Calculated properties

crystal & space group & functional & V/N [Å3/atom] \\
\hline
lithium lanthanum ruthenium hydride LiLaRuH₆ & F4̄3m & PBE & 10.3 \\
PdGeTeO₆ & C2 & r2SCAN & 11.7 \\